Q: What does DFT-LDA give for ordered MoSe1.75S0.25 [R3m, no. 160]?
A: The mixing energy relative to MoS2 and MoSe2 in the R3m structure is 2.168 meV per atom.

Task: estimate the DFT-LDA result for MoSeS [Pm].
Answer: mixing energy relative to MoS2 and MoSe2 in the R3m structure 3.819 meV per atom